Calculated properties

* monoclinic Hg₂InSe [C2/m]: N12 (remark: doubtful: it includes the strain energy of another functional's geometry) formation energy -0.13 eV/atom
* delafossite copper(I) aluminate [R-3m], Co_Cu, substitution level 1/16: PBEsol substitution energy 1.20 eV